According to r2SCAN+rVV10, CsPb2Br4Cl (I4/mcm, no. 140) has a heat of formation of -1.42 eV per atom.
At the r2SCAN+U level, CuFeCl4 (C2/c, no. 15) shows a heat of formation of -0.95 eV per atom.